diamond cubic Si, defect pair of aluminum at a substitutional site and gallium at a substitutional site, charge -1, spin 1/2, about C3v symmetry, nucleus: Si with 4 Si at 2.35 to 2.36 Å, 3.71 Å from the atom with the most spin, mean of 3 alike; DD-PBE0 on HSE06 geometries; net spin within the atom's Voronoi cell 0.031 electrons
4H-CSi, titanium at an interstitial site, 4H polytype, charge 0, spin 1, about Cs symmetry, nucleus: C with 4 Si at 1.83 to 1.98 Å and 1 Ti at 2.13 Å, 2.13 Å from the atom with the most spin; r²SCAN on HSE06 geometries (remark: the ground state is unsure); net spin within the atom's Voronoi cell 0.121 electrons
low quartz (O<sub>2</sub>Si), boron at an interstitial site, charge +2, spin 1/2, about C1 symmetry, nucleus: Si with 4 O at 1.58 to 1.77 Å, 2.86 Å from the atom with the most spin; hybrid DFT (HSE06) (remark: this charge is never the stable one); net spin within the atom's Voronoi cell 0.014 electrons; s contribution to the site's PAW-sphere spin magnetisation 0.005 electrons; spin-up minus spin-down p occupation in the atom's PAW sphere 0.007 electrons; d contribution to the site's PAW-sphere spin magnetisation 0.002 electrons
monoclinic HfO<sub>2</sub>, tantalum at an interstitial site, charge 0, spin 1/2, about C1 symmetry, nucleus: Hf with 7 O at 2.07 to 2.30 Å and 1 Ta at 2.60 Å, 2.6 Å from the atom with the most spin; r²SCAN on HSE06 geometries; net spin within the atom's Voronoi cell 0.080 electrons
β-N<sub>4</sub>Si<sub>3</sub> in P6<sub>3</sub>/m, #176, defect pair of antisite silicon on the nitrogen sublattice and a nitrogen vacancy, charge -1, spin 1/2, on the N site with 3 Si at a mean 1.74 Å and the N site with 3 Si at a mean 1.74 Å, about C1 symmetry, nucleus: Si with 3 Si at 2.17 to 2.21 Å, part of the defect, 2.54 Å from the atom with the most spin; PBEsol on HSE06 geometries (remark: this charge is never the stable one); net spin within the atom's Voronoi cell 0.102 electrons